First-principles data

monoclinic Zr3TaPt2Ge4 (Cm) by r2SCAN+SOC (remark: doubtful: it includes the strain energy of another functional's geometry) → mixing energy relative to Zr2PtGe2 and Ta2PtGe2 in the C2/m structure 23.43 meV atom⁻¹